Simulation summary

Within hybrid DFT (HSE06), VTiNb$_2$S$_5$O$_3$ (space group Cm) (remark: doubtful: it includes the strain energy of another functional's geometry) is found to have an energy of mixing from Nb2TiVO8 and Nb2TiVS8 in the Cmmm structure of 6.837 meV/atom.